- Ti5Al2C3 (R-3m, rhombohedral): DFT (PBEsol) energy of formation -0.8 eV/atom
- SrNiF6 (R-3, rhombohedral): PET-OMAD-S (machine-learned potential) elastic constant C11 32.42 GPa, elastic constant C12 8.77 GPa, elastic constant C13 13.36 GPa, elastic constant C33 39.76 GPa, elastic constant C44 12.45 GPa
- Na2AuGaF6 (C2/m, monoclinic): DFT (PBEsol) (remark: without LO-TO splitting) top optical phonon 569 cm-1
- CuAl3As2Te2 (P-4m2, tetragonal): SCAN+rVV10 mean electron mass 0.38 m_e